First-principles data

compound & space group & case & functional & electron band mass [m_e] \\
\hline
tetragonal Ba8Sb4OH2 & I4/mmm & +1.2% (001) biaxial strain & DFT-PBEsol & 0.17 \\
trigonal ordered AlTe0.25Se0.5S0.25 & P3m1 & - & PBE+D3(BJ) & 0.46 \\